Calculated properties

GGA-PBE gives Pb2GeS3 [#164] ((0001) biaxial strain, ε = +2.4%) a volume of 25.2 Å³ per atom.
LDA predicts that Sb5Ga2N7 [#160] (remark: doubtful: it includes the strain energy of another functional's geometry) has a formation energy of 0.30 eV per atom.
r²SCAN predicts that ordered HgS0.25Se0.75 [#156] has a formation energy of -0.24 eV per atom.
SCAN predicts that PbSrZr2O6 [#123] (at the lattice parameters of BaSrZr2O6) has an electron effective mass of 0.83 electron masses.